Calculated properties

When the Al–B complex (Al_Si–B_C) in 4H-SiC (#186) (4H polytype, charge -1, spin 1/2, on the hexagonal site of Si and the quasi-cubic site of C, about Cs symmetry, nucleus: C with 3 Si at 1.85 Å and 1 Al at 1.96 Å, 3.29 Å from the atom with the most spin) is calculated with HSE06, the isotropic ¹³C hyperfine coupling a is 9.63 MHz, the axial ¹³C hyperfine coupling b (A∥ = a + 2b) is 3.41 MHz, the net spin on the atom (in its Voronoi cell) is 0.030 electrons, the net s spin on the atom (in its PAW sphere) is 0.002 electrons and the net p spin on the atom (in its PAW sphere) is 0.017 electrons. We ran DD-PBE0 on HSE06 geometries on the Mg–N complex (Mg_C–N_C) in C (#227) (charge +1, spin 1, about C3v symmetry, nucleus: C with 4 C at 1.52 to 1.55 Å, 2.32 Å from the atom with the most spin, mean of 6 alike) and found that its isotropic ¹³C hyperfine coupling a is 11.5 MHz, its axial ¹³C hyperfine coupling b (A∥ = a + 2b) is 2.54 MHz and its net spin on the atom (in its Voronoi cell) is 0.036 electrons.